Crystal, Symmetry, Functional, Remark, Result
AlGa2In2N5, C2, PET-OMat-S (machine-learned potential), -, minimum optical phonon frequency ω_min at the Γ point (imaginary modes negative) 138.1 cm-1
In4PAs3, Pmn2_1, PET-MAD-S 1.6 (machine-learned potential), -, minimum optical phonon frequency ω_min at the Γ point (imaginary modes negative) 30.93 cm-1
Pt6Cu5Al, Cmmm, EAM (force field), doubtful: it relaxed to a cell whose proportions differ from the given one's by over 8%, minimum optical phonon frequency ω_min at the Γ point (imaginary modes negative) 75.40 cm-1
AuRu2Y3, P4/mmm, GGA-PBEsol, -, minimum optical phonon frequency ω_min at the Γ point (imaginary modes negative) 58.12 cm-1
Pd7LaAs2, I4/mmm, MACE-MPA-0 (machine-learned potential), -, minimum optical phonon frequency ω_min at the Γ point (imaginary modes negative) 49.69 cm-1
ZrFe6Ge4, R-3m, GGA-PBEsol, not the ground state, minimum optical phonon frequency ω_min at the Γ point (imaginary modes negative) 83.41 cm-1
Cu3Ag7, P4mm, EAM (force field), -, minimum optical phonon frequency ω_min at the Γ point (imaginary modes negative) 38.99 cm-1
Pd5CoFe6, Immm, EAM (force field), -, minimum optical phonon frequency ω_min at the Γ point (imaginary modes negative) 85.88 cm-1
In2AlTe4, I-42m, GGA-PBEsol, -, minimum optical phonon frequency ω_min at the Γ point (imaginary modes negative) 38.45 cm-1
BiIrSe, P2_1/c, PET-MAD-S 1.6 (machine-learned potential), -, minimum optical phonon frequency ω_min at the Γ point (imaginary modes negative) 73.78 cm-1
Cu2NiPd, R-3m, EAM (force field), -, minimum optical phonon frequency ω_min at the Γ point (imaginary modes negative) 61.04 cm-1
Ag4NaCl5, I4/mmm, GGA-PBEsol, -, minimum optical phonon frequency ω_min at the Γ point (imaginary modes negative) 19.84 cm-1; one-third of the trace of the high-frequency dielectric tensor 4.808; directionally averaged long-wavelength refractive index 2.193; linear birefringence (e-ray index minus o-ray index) -0.031
BiCaKI6, P312, PET-OMAD-S (machine-learned potential), -, minimum optical phonon frequency ω_min at the Γ point (imaginary modes negative) 27.19 cm-1
Ga5P3As2, Cm, GGA-PBEsol, -, minimum optical phonon frequency ω_min at the Γ point (imaginary modes negative) 70.05 cm-1
CuAg2Co, R3m, GGA-PBEsol, -, minimum optical phonon frequency ω_min at the Γ point (imaginary modes negative) 57.51 cm-1
CuNb5, P4/mmm, PET-OMat-S (machine-learned potential), -, minimum optical phonon frequency ω_min at the Γ point (imaginary modes negative) 69.15 cm-1
CrVTaC2, R3m, r2SCAN meta-GGA, -, minimum optical phonon frequency ω_min at the Γ point (imaginary modes negative) 121.7 cm-1
Ti2CrCo, P4/mmm, GGA-PBEsol, -, minimum optical phonon frequency ω_min at the Γ point (imaginary modes negative) 160.3 cm-1
Ti3CN2, P4/nmm, GGA-PBEsol, -, minimum optical phonon frequency ω_min at the Γ point (imaginary modes negative) 142.8 cm-1
Ni5Pd4Fe4, I4/m, EAM (force field), -, minimum optical phonon frequency ω_min at the Γ point (imaginary modes negative) 85.77 cm-1
NiPt6Co5, Immm, EAM (force field), -, minimum optical phonon frequency ω_min at the Γ point (imaginary modes negative) 71.22 cm-1
NiPtBa6, P-31c, GGA-PBEsol, -, minimum optical phonon frequency ω_min at the Γ point (imaginary modes negative) 25.77 cm-1
MoNi2Si2, P4/mbm, GGA-PBEsol, -, minimum optical phonon frequency ω_min at the Γ point (imaginary modes negative) 83.90 cm-1
YPdAs, Pnma, GGA-PBEsol, -, minimum optical phonon frequency ω_min at the Γ point (imaginary modes negative) 75.84 cm-1